Calculated properties

Calculations on the (001) surface of B4C (Cm) (ending in 2 B over BC, from the bulk band edges) with r²SCAN yield a conduction band minimum below the vacuum level of 2.60 eV.

With r²SCAN, we obtain for the CaO₂(101̄) surface (#15) (O-terminated, with Ca beneath, from the bulk band edges) a conduction band minimum below the vacuum level of 1.62 eV.

Calculations on the (20-1) surface of jeppeite (K2Ti6O13) (C2/m) (ending in K (out of KO) over O, O (out of KO) and Ti, from the bulk band edges) with r²SCAN yield a conduction band minimum below the vacuum level of 1.88 eV.

With HSE, we obtain for the Cd₃HgTe₄(110) surface (#215) (HgCdTe₂-terminated, with Cd₂Te₂ beneath, from the bulk band edges) a conduction band minimum below the vacuum level of 4.53 eV.

Calculations on the Cs₃SbS₄·H₂O(010) surface (#14) (terminated by half a layer of S, with Cs, Cs, H, Cs, HO, 3 S, Sb, Sb, 3 S, HO, Cs, H, Cs, Cs and 2 S beneath, from the bulk band edges) with HSE yield a conduction band minimum below the vacuum level of 2.26 eV.

Calculations on the As₄CdMgSn₂(001) surface (#82) (terminated by half a layer of As, with CdSn beneath, from the bulk band edges) with HSE yield a conduction band minimum below the vacuum level of 4.53 eV.

Calculations on the (100) surface of CuNb2O6 (Pbcn) (ending in half a plane of Cu over O, from the bulk band edges) with HSE yield a conduction band minimum below the vacuum level of 4.27 eV.

With HSE, we obtain for the MgS₃Zn₂(110) surface (#36) (Zn₂S₂-terminated, with MgZnS₂ beneath, from the bulk band edges) a conduction band minimum below the vacuum level of 3.18 eV.

With HSE, we obtain for the S₂TeZn₃(010) surface (#9) (ZnTeS-terminated, with Zn beneath, from the bulk band edges) a conduction band minimum below the vacuum level of 3.55 eV.

With r²SCAN, we obtain for the BiCaO₃(001) surface (#14) (O-terminated, with O and 2 Bi beneath, from the bulk band edges) a conduction band minimum below the vacuum level of 3.88 eV.

With HSE, we obtain for the C₆H₂Cl₃OTl(201̄) surface (#15) (Cl-terminated, with TlHOCl beneath, from the bulk band edges) a conduction band minimum below the vacuum level of 2.06 eV.

Calculations on the (011) surface of CsUO2(SeO3)Cl (P21/c) (ending in Cl over O, from the bulk band edges) with HSE yield a conduction band minimum below the vacuum level of 3.99 eV.